First-principles data

PBE run on ZrTiO₄ (space group Pc, No. 7) finished: formation enthalpy = -3.24 eV per atom [lab value: ZrTiO4 (Pbcn): formation enthalpy = -2024.1 kJ/mol (298 K)]
PET-OMat-S (machine-learned potential) run on W₂MoZrS₈ (space group P-6m2, No. 187) (remark: doubtful: it includes the strain energy of another functional's geometry) finished: formation enthalpy = -0.90 eV per atom
PW91 run on Cs₄BiTaH₁₂ (space group P-3m1, No. 164) finished: formation enthalpy = 0.00 eV per atom
PBE run on TaNbC2 (space group P-6m2) finished: formation enthalpy = -0.48 eV per atom